## Ti2AlN (P63/mmc), neutral V_N, with pure nitrogen as the reservoir for the removed atom
RPBE on rescaled r2SCAN geometries results
remark: not checked against measurements
E_form: 4.1 eV